Simulation summary

DFT-HSE06 run on N on O's site in amorphous InGaZnO4 (cooled at 270 K/ps), at an O site originally bonded to Ga at 1.83 Å, Ga at 1.99 Å, In at 2.21 Å, In at 2.45 Å (remark: a learned potential made the glass; not checked against measurements, and a related check on crystals missed; a single hole may be bound too weakly; one site in one model; may include the glass's own relaxation) finished: defect correlation energy U_eff = -0.14 eV
DFT-HSE06 run on dangling bond of Si3≡C• type near the SiO₂/4H-SiC(11̄00) interface, distance 1.4 Å from interface 2 into 4H-SiC (remark: one site in one model; this method failed its lab check) finished: Hubbard U of the defect level, U_eff, with q = 0 as the middle charge state = 1.91 eV